DFT results

ZnSbAs (P3m1), on the lattice of HgSbAs by MS0 -> DOS within ~0.2 eV of E<sub>F</sub> 0.378 states/eV per atom
monoclinic C<sub>8</sub>H<sub>32</sub>B<sub>6</sub>CrO<sub>2</sub> (P2<sub>1</sub>/c, No. 14), at 6 GPa by TASK (remark: not the ground state; doubtful: the run may have ended in a false, metastable or unconverged electronic or spin state) -> m<sub>e</sub>* 5.75 mₑ
Ta7Co (I4/mmm) by GGA-PBEsol -> magnetic moment per atom 0.04 Bohr magnetons per atom
cubic Y<sub>3</sub>SiN (Pm-3m, No. 221) by GGA-PBEsol -> polycrystalline shear modulus in the Voigt-Reuss-Hill approximation 68.62 GPa, isotropic Young's modulus in the Voigt–Reuss–Hill (VRH) scheme 168.4 GPa, elastic stiffness coefficient c<sub>11</sub> 221.0 GPa, elastic stiffness coefficient c<sub>12</sub> 43.80 GPa, elastic stiffness coefficient c<sub>44</sub> 57.79 GPa, Poisson's ratio (Voigt–Reuss–Hill average) 0.227
triclinic C<sub>10</sub>H<sub>8</sub>Br<sub>2</sub>Cl<sub>2</sub>P<sub>2</sub>Pt (P-1, No. 2) by HSE06+D3(BJ) -> mean atomic volume 13.7 Å^3/atom
tetragonal CuAgB<sub>2</sub>Se<sub>4</sub> (I-4, No. 82), +1% biaxial strain in the (001) plane by BEEF-vdW -> computed electronic band gap 1.44 eV
AlTe2 (P-1) by DFT-LDA -> computed E<sub>g</sub> (direct) 0.172 eV
orthorhombic MoIr<sub>2</sub>Co (Cmcm, No. 63), +1.5% biaxial strain in the (001) plane by PET-OMAD-S (machine-learned potential) -> ΔE vs. the undeformed cell 10.84 meV per atom, avg. in-plane stress (+ = tension) 8.475 GPa
2H-NbS<sub>2</sub> (P6<sub>3</sub>/mmc, No. 194), +1.5% biaxial strain in the (0001) plane by rev-vdW-DF2 -> mean atomic volume 19.2 Å^3/atom
hexagonal Y<sub>2</sub>Rh<sub>6</sub>Al<sub>3</sub>B (P-6m2, No. 187) by GGA-PBEsol -> mean atomic volume 15.7 Å^3/atom
triclinic MnGeF<sub>6</sub> (P-1, No. 2) by PBEsol+DMFT -> maximum dynamically screened moment of a d shell in the paramagnetic state 4.913 Bohr magnetons, largest instantaneous d-electron local moment 4.922 Bohr magnetons
trigonal ordered In<sub>0.25</sub>Al<sub>0.75</sub>Sb<sub>0.75</sub>As<sub>0.25</sub> (P3m1, No. 156), +2% biaxial strain in the (11-20) plane by vdW-DF2 -> computed electronic band gap 0.00 eV
rhombohedral Bi<sub>2</sub>S<sub>2</sub>Se (R3m, No. 160) by vdW-DF -> m<sub>e</sub>* 0.19 mₑ
Hf2Co3NiSi4 (P-4m2) by GGA-PBEsol -> ΔH<sub>f</sub> -0.83 eV/atom
orthorhombic ScTe<sub>3</sub> (Cmcm, No. 63) by OFR2 -> computed electronic band gap 0.00 eV
rhombohedral SrI<sub>2</sub> (R-3m, No. 166) by HSE06+D3 -> elastic stiffness coefficient c<sub>33</sub> 8.86 GPa, elastic stiffness coefficient c<sub>44</sub> 2.55 GPa, Poisson's ratio (Voigt–Reuss–Hill average) 0.276